| compound | space group | case | method | remark | result | experiment |
|---|---|---|---|---|---|---|
| Cu2TiTe3 | C2221, #20 | - | r²SCAN+rVV10 | - | ΔH_f -0.36 eV per atom | - |
| CuZn2GaSe4 | I-4 | (102) surface | DFT (r2SCAN) | - | surface formation energy 0.44 J m-2 | - |
| NH4ZnF3 | P-4m2, #115 | - | r²SCAN+rVV10 | - | bulk modulus B_0 87 GPa | - |
| uzonite (tetraarsenic pentasulfide) | - | - | a thermal average over PBEsol's bands (fitted to HSE06's) | - | m*_h,cond (HSE06 bands) 1.870 m_e | - |
| ZnBe4Te5 | I-4m2, #119 | - | hybrid DFT (HSE06) | - | magnetic moment per atom 0.00 μB per atom | - |
| (001) Ca2CuZnAl2Sb2O12 surface | P42/n, #86 | - | DFT (r2SCAN) | may be polar | surface formation energy 1.60 J m-2 | - |
| PtCu3Ga4Al4 | P-43m | - | DFT (r2SCAN) | - | crystallographic density D_x 6.67 g/cm^3; signed distance to the hull of all other phases (positive above) 20 meV/atom; atomization energy per atom 3.92 eV per atom; density of states at the Fermi energy 0.27 per eV per atom | - |
| Ba3SrGa3Al3O12Te | P1, #1 | - | DFT (r2SCAN) | - | bulk modulus B_0 81 GPa | - |
| ScMg3Al5C6 | P31m, #157 | - | r²SCANh | - | magnetic moment per atom 0.00 μB per atom | - |
| Lu4N3 | I-43m, #217 | - | DFT (PBEsol) | - | bulk modulus B_0 139 GPa | - |
| (111) ZnBe31O32 surface | P-4m2, #115 | - | DFT (r2SCAN) | may be polar | surface formation energy 2.87 J m-2 | - |
| ZnGeTe2 | P3m1 | - | r²SCAN+rVV10 | - | crystallographic density D_x 5.82 g/cm^3; signed distance to the hull of all other phases (positive above) 65 meV/atom; atomization energy per atom 2.92 eV per atom | - |
| Cs2RbSbTe3 | Pnma, #62 | spin polarization neglected | r²SCAN+rVV10 | - | calculated VBM–CBM gap 1.75 eV | - |
| ZnFeGaO4 | Imma, #74 | - | r²SCAN+U | - | maximum local magnetic moment 4.02 Bohr magnetons; net magnetization 0.00 T; energy of the lowest non-ferromagnetic order relative to the ferromagnetic state -11 meV per magnetic atom | - |
| K3Cu5Se5 | C2221 | - | r²SCAN+rVV10 | - | cell volume per atom 27.5 Å3/atom | - |
| germanium monotelluride (GeTe) | P213, #198 | spin polarization neglected | DFT (r2SCAN) | - | calculated VBM–CBM gap 0.54 eV | GeTe (amorphous): optical gap = 0.5 eV (300 K, photon energy where absorption coefficient is 100 cm-1, optical absorption) |
| Zr2Ru3SiTe | R3m, #160 | - | revTPSS | - | ΔH_f -0.66 eV per atom | - |
| (110) NiAlGe surface | F-43m, #216 | spin polarization neglected | DFT (r2SCAN) | - | surface formation energy 1.54 J m-2 | - |
| B5As4P | I-4m2, #119 | - | hybrid DFT (HSE06) | - | cell volume per atom 13.2 Å3/atom | - |
| Zr3C2Cl2 | R-3m, #166 | - | DFT (r2SCAN) | - | intermediate-to-maximum principal plasma frequency ratio 1; solar absorptance of a flat surface 56 %; daylight transmittance at a film thickness of 200 nm 0.00 %; plasmonic FOM (−Re ε/Im ε) at 555 nm 0.00; reflectance at 555 nm 29 %; polarization-dependent reflectance difference (555 nm) 26 points | - |
| Y14N9S5 | R-3m | - | DFT (r2SCAN) | - | cell volume per atom 16.9 Å3/atom | - |
| Os2Al3 | I4/mmm, #139 | - | DFT (r2SCAN) | - | electron-phonon resistivity at 300 K 13.4 μΩ cm | - |
| BiGeTe3 | R-3, #148 | - | DFT (r2SCAN) | - | shear modulus μ 10 GPa; modulus of elasticity in tension 25 GPa | - |
| BaSr3Mn4O12 | Im-3m, #229 | - | r²SCAN+U | - | ΔH_f -2.48 eV per atom | - |
| monoclinic lanthanum vanadate | - | - | DFT (r2SCAN) | - | magnetic moment per atom 0.00 μB per atom | - |
| zinc hexafluorogermanate (ZnGeF6) | R-3, #148 | - | HSE06 with spin-orbit coupling where it matters, at 300 K | - | density of states effective mass for electrons m_de with the HSE06 hybrid functional 0.53 m_e | - |
| Tb6BeI12 | R-3, #148 | - | DFT (r2SCAN) | 4f moments left out | magnetic moment per atom 0.00 μB per atom | - |
| (311) La2MgO4 surface | Pbcm, #57 | - | DFT (r2SCAN) | - | surface formation energy 1.06 J m-2 | - |
| chromium(II,III) fluoride (Cr2F5) | C2/c, #15 | temperature: 300 | Boltzmann equation in PET-OMat, on a structure that the potential relaxed and DFT didn't | - | MLIP-BTE fraction of phonon thermal conductivity arising from intermode tunneling at room temperature 18.79 %; proportion of heat-carrying phonon scattering due to 4-phonon interactions at room temperature (Peierls-Boltzmann equation, machine-learning force field) 20.1 %; Λ_50 at room temperature (phonon BTE, MLIP) 3.0 nm; aa component of the lattice thermal conductivity tensor at room temperature (phonon Boltzmann equation, ML interatomic potential) 1.84 W/m·K; phononic thermal conductivity κ_ph parallel to the crystallographic b axis at room temperature from the BTE with a machine learning potential (MLP) 3.20 W/m·K; κ_ph ∥ c (300 K, BTE, ML potential) 2.98 W/m·K | - |
| Ge2Br | P-3m1, #164 | - | hybrid DFT (HSE06) | - | calculated min. direct gap 0.72 eV; calculated E_g (with SOC) 0.59 eV | - |
| LaNbVB6 | Amm2, #38 | - | DFT (r2SCAN) | - | crystallographic density D_x 5.82 g/cm^3; atomization energy per atom 6.35 eV per atom; density of states at the Fermi energy 0.142 per eV per atom | - |
| Cu5Te4 | Pmm2, #25 | - | DFT (r2SCAN) | - | cell volume per atom 21.4 Å3/atom | - |